Computed values

We ran r2SCAN+rVV10//rev-vdW-DF2 on cyclo[CH(SiH2)CHCHCHCH] adsorbed on Ni-terminated δ-Ni2Si(100) (axes b < a < c) (remark: the same calculation in rev-vdW-DF2 missed its lab check) and found that its formation energy referenced to gas-phase SiH4, CH4 and H2 is 3.42 eV.

We ran RPBE//rev-vdW-DF2 on Mo(cyclo[CCHCHCHCH])(CO)2(NO)* on the Mo(321) surface (remark: the same calculation in rev-vdW-DF2 missed its lab check) and found that its formation energy relative to Mo(s), CH4(g), H2O(g), NH3(g) and H2(g) is 9.51 eV.

We ran RPBE//rev-vdW-DF2 on CHNH2 adsorbed on Al/Co-terminated CoAl(110) (remark: the same calculation in rev-vdW-DF2 missed its lab check; some starts fell apart, so it may be short-lived) and found that its formation energy referenced to gas-phase CH4, NH3 and H2 is 1.71 eV.

When Ru(PF3)* on O-precovered Ru(0001), 9.8 O nm⁻² (in-plane cell area 1.02 nm²) is calculated with RPBE//rev-vdW-DF2 (remark: the same calculation in rev-vdW-DF2 missed its lab check on clean surfaces), the formation energy taking Ru(s), HF(g), PH3(g) and H2(g) as the reference states is 0.03 eV.

When O(ads) on Rh(111) predosed with Cl to 4.0 atoms per nm² (in-plane cell area 1.01 nm²) is calculated with optB88-vdW//rev-vdW-DF2 (remark: the same calculation in rev-vdW-DF2 missed its lab check on clean surfaces), the ΔEf [H2O(g)/H2(g) reference] is 0.49 eV and the E_ads − E_ads(clean surface), positive if weaker is 0.33 eV.

We ran optB88-vdW//rev-vdW-DF2 on Ti(NH3)CpCl3 adsorbed on N/Ti-terminated TiN(100) (remark: the same calculation in rev-vdW-DF2 missed its lab check) and found that its formation energy relative to Ti(s), CH4(g), HCl(g), NH3(g) and H2(g) is -2.21 eV.

When a-InGaZnO4 with interstitial F (site of a three-coordinate fluoride anion at charge -1, F bound to two Zn atoms at 1.95 and 2.43 Å and one Ga at 2.06 Å, Fermi energy at the conduction band edge, with respect to ½F2) is calculated with DD-PBE0 (remark: a learned potential made the glass; not checked against measurements; one site in one model; includes a lasting rearrangement of the glass), the formation energy at charge -1 is -3.53 eV.

When AlH(MeCp) adsorbed on Al/Sc-terminated Al3Sc(111) is calculated with r2SCAN+rVV10//rev-vdW-DF2 (remark: the same calculation in rev-vdW-DF2 missed its lab check), the formation energy referenced to solid Al and gas-phase CH4 and H2 is 5.82 eV.

We ran optB88-vdW//rev-vdW-DF2 on the Ir adatom on O/Ir(111) at a precoverage of 9.7 O per nm² (in-plane cell area 1.03 nm²) (remark: the same calculation in rev-vdW-DF2 missed its lab check on clean surfaces; the layer rearranges into a higher form than its reference, and a lower one may exist; the search may have missed a lower arrangement of the layer) and found that its ΔEf (reference: Ir(s)) is 0.95 eV and its E_ads − E_ads(clean surface), positive if weaker is -0.78 eV.

We ran rev-vdW-DF2 on atomic C adsorbed on Al-terminated θ-CuAl2(001) (remark: this method missed its lab check) and found that its ΔEf [CH4(g)/H2(g) reference] is 1.94 eV.

When a water molecule taken up intact or as two OH groups by an amorphous oxide of indium, gallium and zinc in the atomic ratio 1:3:6 (at a site beside a void where it rests at charge 0 as two hydroxyls, with O bonded to Ga at 1.93 Å, Zn at 2.18 Å, In at 2.28 Å, and O bonded to Zn at 2.00 Å, Zn at 2.08 Å, Ga at 2.12 Å, Fermi level at the conduction band minimum, against water vapour) is calculated with HSE06 (relaxed in HSE06) (remark: a learned potential made the glass; not checked against measurements, and a related check on crystals missed; without dispersion; one site in one model), the formation energy at charge 0 is -0.71 eV.

We ran HSE06 on oxygen vacancy in amorphous Ga–Zn–O (Ga:Zn = 1:5) (averaged over sites, Fermi level at EC, chemical potential from ½O2) (remark: a learned potential made the glass; not checked against measurements) and found that its formation energy at charge +2 is 4.18 eV and its formation energy at charge 0 is 3.43 eV.

When the N2 interstitial in amorphous Ga-Zn oxide with a cation ratio of Ga:Zn = 5:1 (vs. gas-phase N2, Fermi level set to the CB edge, site by a void, relaxed structure for q = 0: N2 molecule, zero metal coordination on each N) is calculated with r²SCAN (remark: a learned potential made the glass; not checked against measurements; without dispersion; one site in one model), the formation energy at charge 0 is 0.91 eV.

We ran RPBE//rev-vdW-DF2 on CH3CH(C)NC(CH3)NCH(CH)CH3 adsorbed on the Co(0001) surface (remark: the same calculation in rev-vdW-DF2 missed its lab check) and found that its formation energy referenced to gas-phase CH4, NH3 and H2 is 11.38 eV.

When Al/Rh-terminated RhAl(110) with adsorbed CCHCHCHC is calculated with rev-vdW-DF2 (remark: this method missed its lab check), the ΔEf [CH4(g)/H2(g) reference] is 6.42 eV.